Computed values

alpha-germanium(II) telluride, K at the Ge position (K_{Ge}) by r²SCAN+rVV10 with HSE06 band edges + a hydrogenic model with r²SCAN's band mass (remark: spin-orbit coupling matters here, and is left out; this method missed its lab check) → (0/1-) thermodynamic transition level above the valence band edge 0.00 eV, (0/1-) thermodynamic transition level below the conduction band edge 0.72 eV